The (11-20) surface of CaMgCu2P2 (P-3m1) (7.9 Å film) was studied in DFT (LDA) (remark: doubtful: it includes the strain energy of another functional's geometry), where its surface formation energy equals 1.06 J/m2.
Within GAM, Ti4VPd3 (P4/mmm) is found to have a DOS within ~0.2 eV of E_F of 1.155 states/eV per atom.
Ba4Zn2In (R-3m) was studied in DFT-HSE06, where its DOS within ~0.2 eV of E_F equals 0.749 states/eV per atom.
Cs2Tl3Cl5(010) (C2/m) (9.1 Å thick layer) was studied in SG4, where its conduction band minimum below the vacuum level equals 1.26 eV.
A sheet of TaSn2Se6 (C2/m) (1 layer) was studied in DFT-r2SCAN, where its work function equals 5.33 eV.
Within DFT-PBEsol, a neutral Mg vacancy (13-fold site) in Mg6CuGa2 (P-62m) (27-atom cell, from the pure elements) is found to have a defect formation enthalpy ΔH_f of 0.92 eV.
Pd4Ag3AuZn2 (Amm2) was studied in DFT-r2SCAN, where its cell volume per atom equals 15.5 Å^3/atom.
Within DFT-PBEsol, Ag2AlAsS4 (P1) is found to have an a of 5.026 Å, a unit-cell edge length b of 5.967 Å and a cell length c of 6.432 Å.